| formula | system | functional | remark | intensity-weighted band centre (harmonic) [cm^-1] |
|---|---|---|---|---|
| amorphous SiO2 surface model (OH coverage = 4.1 nm⁻²) | band of the antisymmetric deformation of CH3 bonded to C (mixed with the scissor of CH2 bonded to C and N; 3 modes per cell) at the reacting site after the step (O)2Hf(NEtMe)2* + H2O → (O)2Hf(NEtMe)(OH)* + HNEtMe (earlier: Hf(NEtMe)4 binds at O-H and loses NEtMe as HNEtMe, then the grafted group loses NEtMe as HNEtMe to another O-H), cell area 1.5 nm² | DFT (PBEsol) | such values missed their lab check in r2SCAN+rVV10; one small patch, and a learned potential made the glass; the product may have lower forms | 1418 |